the reaction Al(hfac)Cl2* → AlCl2* + hfac* on Al/Cu-terminated η2-CuAl(001) (axes b < c < a) (hfac: hexafluoroacetylacetonate) was studied in harmonic transition-state theory on optB88-vdW//rev-vdW-DF2 (remark: the same calculation in rev-vdW-DF2 missed its lab check on barriers), where its base-10 logarithm of the forward reaction rate constant in s⁻¹ at 200 °C equals -1.9, its base-10 logarithm of the forward reaction rate constant in s⁻¹ at 300 °C equals 0.8, its base-10 logarithm of the forward reaction rate constant in s⁻¹ at 400 °C equals 2.8, its log10 of the backward rate constant in site⁻¹ s⁻¹ at 300 °C and unit coverages equals 6.8 and its log10 of the reactive sticking coefficient at 300 °C equals 0.0.

Within harmonic transition-state theory on optB88-vdW//rev-vdW-DF2, CH3CH2I(ads) → C2H5(ads) + I(ads) on acetylacetonate-covered Ru(0001) (2.5 ligands/nm²) (1.59 nm² cell, acac: acetylacetonate) (remark: the same calculation in rev-vdW-DF2 missed its lab check on clean surfaces' barriers) is found to have a base-10 logarithm of the forward reaction rate constant in s⁻¹ at 200 °C of 9.0, a base-10 logarithm of the forward reaction rate constant in s⁻¹ at 300 °C of 9.7, a base-10 logarithm of the forward reaction rate constant in s⁻¹ at 400 °C of 10.2 and a log10 of the backward rate constant in site⁻¹ s⁻¹ at 300 °C and unit coverages of 0.5.

the reaction W(C6H6)* → W(cyclo[CCHCHCHCHCH])* + H* on W(110) was studied in harmonic transition-state theory on r2SCAN+rVV10//rev-vdW-DF2 (remark: the same calculation in rev-vdW-DF2 missed its lab check on barriers; an adsorbate's ring lies on the surface, and has nearly left its metal), where its base-10 logarithm of the forward reaction rate constant in s⁻¹ at 200 °C equals 4.9, its base-10 logarithm of the forward reaction rate constant in s⁻¹ at 300 °C equals 6.4, its base-10 logarithm of the forward reaction rate constant in s⁻¹ at 400 °C equals 7.5 and its log10 of the backward rate constant in site⁻¹ s⁻¹ at 300 °C and unit coverages equals -0.2.

cyclo[CCCCCHCH]* -> CCCHCHCC* on Si/Ti-terminated Ti5Si3(0001) was studied in harmonic transition-state theory on RPBE//rev-vdW-DF2 (remark: the program warned about an electronic state), where its base-10 logarithm of the forward reaction rate constant in s⁻¹ at 200 °C equals 3.4, its base-10 logarithm of the forward reaction rate constant in s⁻¹ at 300 °C equals 5.2, its base-10 logarithm of the forward reaction rate constant in s⁻¹ at 400 °C equals 6.5 and its common logarithm of the rate constant of the back reaction in s⁻¹ at 300 °C equals 0.5.

the reaction SiH3Cl* → SiH2Cl* + H* on Co/Si-terminated CoSi(100) precovered with 1.9 (Cp) per nm² (1.56 nm² cell) was studied in harmonic transition-state theory on RPBE//rev-vdW-DF2 (remark: it may split as it lands), where its base-10 logarithm of the forward reaction rate constant in s⁻¹ at 200 °C equals 9.7, its base-10 logarithm of the forward reaction rate constant in s⁻¹ at 300 °C equals 10.4 and its base-10 logarithm of the forward reaction rate constant in s⁻¹ at 400 °C equals 10.9.

the reaction CCCHO* + O* → CCCO* + OH* on Rh(100) was studied in harmonic transition-state theory on RPBE//rev-vdW-DF2, where its log10 of the forward reaction rate per site in s⁻¹ at unit coverages and 200 °C equals 4.6, its log10 of the forward reaction rate per site in s⁻¹ at unit coverages and 300 °C equals 6.3, its log10 of the forward reaction rate per site in s⁻¹ at unit coverages and 400 °C equals 7.4 and its log10 of the backward rate constant in site⁻¹ s⁻¹ at 300 °C and unit coverages equals 2.7.

Within harmonic transition-state theory on optB88-vdW//rev-vdW-DF2, C2H5* → CH3* + CH2* on Al/Ru-terminated RuAl(110) (remark: the same calculation in rev-vdW-DF2 missed its lab check on barriers) is found to have a base-10 logarithm of the forward reaction rate constant in s⁻¹ at 200 °C of 2.5, a base-10 logarithm of the forward reaction rate constant in s⁻¹ at 300 °C of 4.5, a base-10 logarithm of the forward reaction rate constant in s⁻¹ at 400 °C of 5.9 and a log10 of the backward rate constant in site⁻¹ s⁻¹ at 300 °C and unit coverages of 4.1.

Within harmonic transition-state theory on r2SCAN+rVV10//rev-vdW-DF2, H2O* dissociation to OH* + H* on F/Ir(211) with 14.6 F atoms/nm² (1.09 nm² cell) (remark: the same calculation in rev-vdW-DF2 missed its lab check on clean surfaces' barriers; the layer has a lower arrangement that the search missed; the barrier may be too high, as the path starts above the reactants' lowest state; the layer rearranges into a higher form than its reference, and a lower one may exist) is found to have a base-10 logarithm of the forward reaction rate constant in s⁻¹ at 200 °C of -8.6, a base-10 logarithm of the forward reaction rate constant in s⁻¹ at 300 °C of -4.8, a base-10 logarithm of the forward reaction rate constant in s⁻¹ at 400 °C of -2.1 and a decadic logarithm of the reactive sticking coefficient at 300 °C in the absence of blocking by the layer of -7.0.

Within harmonic transition-state theory on rev-vdW-DF2, the reaction Ti(CH3)2Cp2* + H* → Ti(CH3)2(Cp)* + CpH* on Si-terminated C49-TiSi2(021) (axes a < c < b) (remark: this method missed its lab check on barriers; the saddle is only one stage's, and another may be higher; the barrier may be far too high, as the path may not begin at the reactant's lowest pose; DFT didn't follow the whole path) is found to have a log10 of the forward reaction rate per site in s⁻¹ at unit coverages and 200 °C of -7.3, a log10 of the forward reaction rate per site in s⁻¹ at unit coverages and 300 °C of -3.7, a log10 of the forward reaction rate per site in s⁻¹ at unit coverages and 400 °C of -1.1 and a log10 of the backward rate constant in site⁻¹ s⁻¹ at 300 °C and unit coverages of -3.5.

the Si3H8* → SiH3SiH2* + SiH3* step on Si-terminated NbSi2(10-12) already holding 7.8 CH3* per nm² (1.53 nm² cell) was studied in harmonic transition-state theory on rev-vdW-DF2 (remark: this method missed its lab check on clean surfaces' barriers; the surface itself rearranges; it may split as it lands; the saddle has no imaginary mode on a rigid slab; the layer rearranges into a higher form than its reference, and a lower one may exist; may include a further rebuilding of the surface; further bonds break past the saddle), where its base-10 logarithm of the forward reaction rate constant in s⁻¹ at 200 °C equals -1.1, its base-10 logarithm of the forward reaction rate constant in s⁻¹ at 300 °C equals 0.8 and its base-10 logarithm of the forward reaction rate constant in s⁻¹ at 400 °C equals 2.1.

the reaction Ta(CH3C(CH2)(CH3)N)(N(CH3)2)3* → Ta(N(CH3)2)3* + CH3C(CH2)(CH3)N* on N-terminated ε-TaN(10-11) was studied in harmonic transition-state theory on optB88-vdW//rev-vdW-DF2 (remark: the same calculation in rev-vdW-DF2 missed its lab check on barriers), where its base-10 logarithm of the forward reaction rate constant in s⁻¹ at 200 °C equals -3.6, its base-10 logarithm of the forward reaction rate constant in s⁻¹ at 300 °C equals -0.8, its base-10 logarithm of the forward reaction rate constant in s⁻¹ at 400 °C equals 1.3 and its log10 of the backward rate constant in site⁻¹ s⁻¹ at 300 °C and unit coverages equals -11.7.

CHOH(ads) → CH(ads) + OH(ads) on NiAl(100) with Al termination was studied in harmonic transition-state theory on r2SCAN+rVV10//rev-vdW-DF2 (remark: the same calculation in rev-vdW-DF2 missed its lab check on barriers), where its base-10 logarithm of the forward reaction rate constant in s⁻¹ at 200 °C equals 13.0, its base-10 logarithm of the forward reaction rate constant in s⁻¹ at 300 °C equals 13.1, its base-10 logarithm of the forward reaction rate constant in s⁻¹ at 400 °C equals 13.1 and its log10 of the backward rate constant in site⁻¹ s⁻¹ at 300 °C and unit coverages equals -7.1.

the reaction MoCp(CO)2(NO)* → MoCp(CO)(NO)* + CO* on Mo(110) precovered with 9.1 CO per nm² (1.75 nm² cell) was studied in harmonic transition-state theory on r2SCAN+rVV10//rev-vdW-DF2 (remark: the same calculation in rev-vdW-DF2 missed its lab check on clean surfaces' barriers; an adsorbed state may be short-lived; the barrier may be too high, as the path starts above the reactants' lowest state; may be too fast, as any rise to the separated fragments isn't counted), where its base-10 logarithm of the forward reaction rate constant in s⁻¹ at 200 °C equals -1.4, its base-10 logarithm of the forward reaction rate constant in s⁻¹ at 300 °C equals 1.3 and its base-10 logarithm of the forward reaction rate constant in s⁻¹ at 400 °C equals 3.1.

MoO2Br2* → MoO2Br* + Br* on I-precovered, Si-terminated tetragonal MoSi2(112) (5.6 I/nm²) (1.24 nm² cell) was studied in harmonic transition-state theory on optB88-vdW//rev-vdW-DF2 (remark: the same calculation in rev-vdW-DF2 missed its lab check on clean surfaces' barriers; the surface itself rearranges; the layer rearranges into a higher form than its reference, and a lower one may exist; the search may have missed a lower arrangement of the layer; may be too fast, as any rise to the separated fragments isn't counted), where its base-10 logarithm of the forward reaction rate constant in s⁻¹ at 200 °C equals -0.4, its base-10 logarithm of the forward reaction rate constant in s⁻¹ at 300 °C equals 1.9, its base-10 logarithm of the forward reaction rate constant in s⁻¹ at 400 °C equals 3.5 and its decadic logarithm of the reactive sticking coefficient at 300 °C in the absence of blocking by the layer equals 0.0.

the reaction Hf(N(CH3)2)2Cp(NH)* → Hf(N(CH3)2)2CpN* + H* on Hf/N-terminated HfN(100) was studied in harmonic transition-state theory on RPBE//rev-vdW-DF2, where its base-10 logarithm of the forward reaction rate constant in s⁻¹ at 200 °C equals -7.1, its base-10 logarithm of the forward reaction rate constant in s⁻¹ at 300 °C equals -3.6, its base-10 logarithm of the forward reaction rate constant in s⁻¹ at 400 °C equals -1.0 and its log10 of the backward rate constant in site⁻¹ s⁻¹ at 300 °C and unit coverages equals -3.3.

the reaction ZrCpCl3* → ZrCl3* + (Cp)* on Al-terminated D023-ZrAl3(110) was studied in harmonic transition-state theory on RPBE//rev-vdW-DF2 (remark: DFT didn't follow the whole path), where its base-10 logarithm of the forward reaction rate constant in s⁻¹ at 200 °C equals 1.5, its base-10 logarithm of the forward reaction rate constant in s⁻¹ at 300 °C equals 3.7, its base-10 logarithm of the forward reaction rate constant in s⁻¹ at 400 °C equals 5.2, its log10 of the backward rate constant in site⁻¹ s⁻¹ at 300 °C and unit coverages equals 5.0 and its log10 of the reactive sticking coefficient at 300 °C equals -14.0.

Within harmonic transition-state theory on r2SCAN+rVV10//rev-vdW-DF2, the reaction Ni(CH2CHCH2)(Cp)* → Ni(CH2CCH2)(Cp)* + H* on Si-terminated NiSi2(111) precovered with 15.6 Ni per nm² (1.15 nm² cell) (remark: the same calculation in rev-vdW-DF2 missed its lab check on clean surfaces' barriers; may be too fast, as any rise to the separated fragments isn't counted) is found to have a base-10 logarithm of the forward reaction rate constant in s⁻¹ at 200 °C of 2.1, a base-10 logarithm of the forward reaction rate constant in s⁻¹ at 300 °C of 4.0, a base-10 logarithm of the forward reaction rate constant in s⁻¹ at 400 °C of 5.4 and a log10 of the reactive sticking coefficient at 300 °C of 0.0.

the reaction OOH* → OH* + O* on Pt(111) was studied in harmonic transition-state theory on optB88-vdW//rev-vdW-DF2 (remark: the same calculation in rev-vdW-DF2 missed its lab check on barriers; no saddle was found on the path), where its base-10 logarithm of the forward reaction rate constant in s⁻¹ at 200 °C equals 12.9, its base-10 logarithm of the forward reaction rate constant in s⁻¹ at 300 °C equals 13.0, its base-10 logarithm of the forward reaction rate constant in s⁻¹ at 400 °C equals 13.1 and its log10 of the backward rate constant in site⁻¹ s⁻¹ at 300 °C and unit coverages equals -2.1.

the reaction Al(N(CH3)2)2(acac)* → Al(N(CH3)2)(acac)* + N(CH3)2* on Al-terminated Ni2Al3(10-11) (acac: acetylacetonate) was studied in harmonic transition-state theory on RPBE//rev-vdW-DF2, where its base-10 logarithm of the forward reaction rate constant in s⁻¹ at 200 °C equals 9.6, its base-10 logarithm of the forward reaction rate constant in s⁻¹ at 300 °C equals 10.3, its base-10 logarithm of the forward reaction rate constant in s⁻¹ at 400 °C equals 10.8, its log10 of the backward rate constant in site⁻¹ s⁻¹ at 300 °C and unit coverages equals 7.3 and its log10 of the reactive sticking coefficient at 300 °C equals -1.3.

Within harmonic transition-state theory on rev-vdW-DF2, RuCl4(ads) → RuCl3(ads) + Cl(ads) over H-precovered (12.3 per nm²) Ru/Si-terminated RuSi(110) of the CsCl type (0.97 nm² cell) (remark: this method missed its lab check on clean surfaces' barriers; the surface itself rearranges; the layer rearranges into a higher form than its reference, and a lower one may exist; the saddle has no imaginary mode on a rigid slab; may be too fast, as any rise to the separated fragments isn't counted) is found to have a base-10 logarithm of the forward reaction rate constant in s⁻¹ at 200 °C of 11.8, a base-10 logarithm of the forward reaction rate constant in s⁻¹ at 300 °C of 12.0 and a base-10 logarithm of the forward reaction rate constant in s⁻¹ at 400 °C of 12.1.

Within harmonic transition-state theory on RPBE//rev-vdW-DF2, the decomposition of chemisorbed or physisorbed SiH3I to surface-bound SiH3 and I on Co/Si-terminated CoSi2(110) (remark: it probably has a faster way to split) is found to have a base-10 logarithm of the forward reaction rate constant in s⁻¹ at 200 °C of 11.5, a base-10 logarithm of the forward reaction rate constant in s⁻¹ at 300 °C of 11.6, a base-10 logarithm of the forward reaction rate constant in s⁻¹ at 400 °C of 11.7, a log10 of the backward rate constant in site⁻¹ s⁻¹ at 300 °C and unit coverages of 8.0 and a log10 of the reactive sticking coefficient at 300 °C of -0.6.

Within harmonic transition-state theory on rev-vdW-DF2, the reaction ScCp2Cl* → ScCpCl* + (Cp)* on Al/Sc-terminated Al3Sc(111) precovered with 6.9 CH3 per nm² (2.03 nm² cell) (remark: this method missed its lab check on clean surfaces' barriers; the barrier may be far too high, as the path may not begin at the reactant's lowest pose; DFT didn't follow the whole path; may be too fast, as any rise to the separated fragments isn't counted) is found to have a base-10 logarithm of the forward reaction rate constant in s⁻¹ at 200 °C of -6.7, a base-10 logarithm of the forward reaction rate constant in s⁻¹ at 300 °C of -3.4, a base-10 logarithm of the forward reaction rate constant in s⁻¹ at 400 °C of -1.1 and a decadic logarithm of the reactive sticking coefficient at 300 °C in the absence of blocking by the layer of -15.0.

Within harmonic transition-state theory on rev-vdW-DF2, CO dissociation to C* + O* on Si-terminated TaSi2(10-12) at 15.7 nm⁻² Si precoverage (1.53 nm² cell) (remark: this method missed its lab check on clean surfaces' barriers; an adsorbed state may be short-lived; the layer has a lower arrangement that the search missed; the saddle has no imaginary mode on a rigid slab; the surface itself rearranges; the layer is metastable) is found to have a base-10 logarithm of the forward reaction rate constant in s⁻¹ at 200 °C of 5.4, a base-10 logarithm of the forward reaction rate constant in s⁻¹ at 300 °C of 6.6 and a base-10 logarithm of the forward reaction rate constant in s⁻¹ at 400 °C of 7.4.

the surface reaction AlH(CH3)Cl* → AlHCl* + CH3* on θ-phase CuAl2(101) (Al/Cu termination) was studied in harmonic transition-state theory on RPBE//rev-vdW-DF2, where its base-10 logarithm of the forward reaction rate constant in s⁻¹ at 200 °C equals 6.6, its base-10 logarithm of the forward reaction rate constant in s⁻¹ at 300 °C equals 7.7, its base-10 logarithm of the forward reaction rate constant in s⁻¹ at 400 °C equals 8.4, its log10 of the backward rate constant in site⁻¹ s⁻¹ at 300 °C and unit coverages equals 7.7 and its log10 of the reactive sticking coefficient at 300 °C equals -3.5.